First-principles data

At the HSE06 (partly with r2SCAN force constants) + T-matrix and Boltzmann transport level, a Fe-on-C substitution (FeC) in 4H-SiC (4H phase, k site of the C sublattice, charge state 0, Fe relaxed off-center as in a vacancy–interstitial complex, averaged over crystal directions) (remark: the same calculation in r2SCAN missed its lab check; from a small supercell, whose images affect the defect strongly) shows a n_defect for a 10% reduction in κL at 300 K of 1.7e+18 per cm³ and a n_defect for a 50% reduction in κL at 300 K of 3.4e+19 per cm³.